First-principles data

## La2Mn2CGe2 in C2/m
r²SCAN results
length of lattice vector a: 11.23 Å
unit-cell edge length b: 4.104 Å
c: 7.297 Å

## NiRh in I4_1/amd, (100)-oriented surface, film thickness 3.6 Å
HSEsol results
magnetization M: 1.10 μB per atom

## In4Se5S3 in Cm
r2SCAN+D3(BJ) results
V/N: 24.8 A^3/atom

## CaCu2GeS4 in I-42m, P substituting for S, 1 in 16
r²SCAN results
total magnetic moment per cell: 1 Bohr magnetons
maximum atom-resolved spin moment: 0.169 Bohr magnetons

## Al5Ni2Co2Ru in Cm, (11-20)-oriented surface, film thickness 4.1 Å
r²SCAN results
⟨dNN⟩: 2.470 Å
z_max − z_min of the slab's atomic positions: 2.210 Å
smallest interatomic separation: 2.449 Å

## Ni6MnTa in P4/mmm
MACE-MPA-0 (machine-learned potential) results
B0: 217 GPa

## HgZnS2 in Pmc21, (010) surface, 20.7 Å film
r²SCAN results
VBM depth below vacuum: 5.91 eV

## NaCl-type CuO
r²SCAN results
electronic DOS in a window of about ±0.4 eV centered on the Fermi energy: 0.725 states/eV per atom